Computed values

Within learned potential, on a structure that it relaxed and DFT didn't, a (1̄11) slab of triclinic Li₂MnW₂O₈ (P1̄, #2) (slab: large) is found to have a CO adsorption energy from a machine learning potential (structure relaxed with that potential, not DFT) of -0.38 eV.

A (101̄0) slab of hexagonal Hf₅NiAs₃ (P6₃/mcm, #193) was studied in learned potential, on a structure that it relaxed and DFT didn't, where its CO adsorption energy from a machine learning potential (structure relaxed with that potential, not DFT) equals -1.71 eV.

Within learned potential, on a structure that it relaxed and DFT didn't, a (114) slab of tetragonal LiPd₆As (I4/mmm, #139) is found to have a CO adsorption energy from a machine learning potential (structure relaxed with that potential, not DFT) of -1.75 eV.

The (10-14) surface of WNiP2 (P63/mmc) was studied in learned potential, on a structure that it relaxed and DFT didn't, where its CO adsorption energy from a machine learning potential (structure relaxed with that potential, not DFT) equals -1.26 eV.